TiSHCl [R3m] by rVV10 => electron effective mass 1.70 m₀